With PBEsol+D3(BJ), we obtain for LaFBr2 in P63/mmc (under uniaxial strain of -0.75% in the [11-20] direction) (remark: doubtful: it relaxed to a cell whose proportions differ from the given one's by over 8%) a cell volume per atom of 24.3 A^3/atom.
With MACE-MPA-0 (machine-learned potential), we obtain for RbBa2AgBr6 in R3 (remark: without LO-TO splitting) a highest-frequency Γ mode without LO–TO splitting of 127 cm⁻¹.
Calculations on Ta3Cu2 in I4/mmm (on the lattice of V3Cu2) with HSE12s yield a calculated band gap of 0.00 eV.
Calculations on ordered Cd0.2Mg0.8O in I-4m2 (+2.25% shear deformation between [001] and [100]) with r2SCAN meta-GGA (remark: without LO-TO splitting) yield a highest-frequency Γ mode without LO–TO splitting of 659 cm⁻¹.
Calculations on TiIrCoAl in F-43m (constrained to the HfIrCoAl lattice) with r2SCAN-L yield a magnetic moment of 0.25 μB/atom.
Calculations on KCdP in P-6m2 with DFT (PBEsol) yield a c33 of 37.99 GPa, a c44 of 10.67 GPa, a Poisson's ratio (Hill) of 0.255, a longitudinal wave velocity of the polycrystalline aggregate of 4.021 km/s, an isotropic aggregate V_S of 2.307 km/s and a θ_D from elastic constants of 252.4 K.
With MACE-MPA-0 (machine-learned potential), we obtain for V10AgAu in C2/m a lowest optical phonon frequency at Γ (imaginary shown as negative) of 36.66 cm⁻¹.
With DFT (PBEsol), we obtain for SrVF6 in R-3m (+2% biaxial strain in (11-20), no Poisson relaxation) a maximum atom-resolved spin moment of 0.814 μ_B, a ΔE vs. the undeformed cell of 3.780 meV/atom and a ⟨σ_∥⟩ (tension positive) of 2.210 GPa.